DFT results

* a free-standing (101) film of 5 cation layers cut from tetragonal (P42/nmc) HfO2, indexed on a 3.6 × 3.6 × 5.2 Å cell, with 1 × (3 O replaced by 2 N) on each face per 45 Å² cell: r²SCAN+rVV10 (remark: not checked against measurements; it may have no barrier to the lower form; only metastable) mean bond length of N bound to 4 cations (at the surface) 2.13 Å, mean Bader charge of N bound to 4 cations (at the surface) -1.70 e, mean bond length of O bound to 2 cations (at the surface) 1.99 Å, mean Bader charge of O bound to 2 cations (at the surface) -1.30 e, mean bond length of O bound to 3 cations (at the surface) 2.17 Å, mean Bader charge of O bound to 3 cations (at the surface) -1.35 e
* vacuum-separated Hf0.5Zr0.5O2 (111) slab containing 5 cation layers and constructed from the monoclinic structure (space group P21/c), Hf and Zr in alternate planes, with 4 × (O replaced by NH) on each face per 49 Å² cell: r²SCAN+rVV10 (remark: not checked against measurements; sensitive to the arrangement of H) mean bond length of N bound to 4 cations (at the face with the lower vacuum level) 2.14 Å, mean Bader charge of N bound to 4 cations (at the face with the lower vacuum level) -1.70 e, mean bond length of NH bound to 3 cations (at the face with the lower vacuum level) 2.27 Å, mean Bader charge of NH bound to 3 cations (at the face with the lower vacuum level) -1.27 e, mean bond length of NH2 bound to 2 cations (at the face with the lower vacuum level) 2.32 Å, mean Bader charge of NH2 bound to 2 cations (at the face with the lower vacuum level) -0.66 e